DFT results

ωB97M-V/SMD//B3LYP-D4 with no outer waters predicts that [Ga(C5H10NO2S)(H2O)4]²⁺ dissolved in water (octahedral, singlet, ligand bound by 1 amine N and 1 carboxyl O; ligand, in any protonation state: L-methioninate) has an intrinsic atomic orbital partial charge on gallium of 1.36 e, an intrinsic atomic orbital charge on the L-methioninate ligand of -0.24 e, a mean q_IAO per H₂O ligand of 0.22 e and a most positive IAO partial charge among the hydrogen atoms of 0.455 e.